Calculated properties

rev-vdW-DF2 run on Pt(PF3)4 adsorbate on PtSi(011) with Si termination, indexed with axes b < a < c finished: Pt-P bond length within the adsorbate = 2.25 Å, F-P bond length within the adsorbate = 1.58 Å